elementary step CH3C(O)2CHC(CH)O* + O* → CH3C(O)2CHC(C)O* + OH* on Ir(100) | RPBE//rev-vdW-DF2 (remark: not checked against measurements) | ΔrE for separately adsorbed species: -0.24 eV
clean (100) surface of TiN, surface Ti atom (bonded to H and 5 N; 0.1 Å above the adsorbate-free surface's top heavy atom) beside the adsorbed product of the step MeOH → OMe* + H* (MeOH dissociates at a bond to H), surface concentration Γ = 0.86 nm⁻² | r²SCAN ΔSCF on r²SCAN+rVV10 geometries (remark: its lab check passed, but had no case like this; the program warned about the relaxation's electronic state; its calibration, in a metal, may not carry over; the product may have lower forms) | Ti 2p3/2 core-level binding energy (CLBE, Fermi-level reference, aligned to one measured peak): 455.04 eV